DFT results

Crystal & Space group & Functional & net magnetic moment μ [μ_B/atom] \\
\hline
orthorhombic CoNbCl6 & No. 43 & DFT (PBE) & 0.25 \\
rhombohedral Ra2MgTeO6 & No. 166 & r2SCAN meta-GGA & 0.00 \\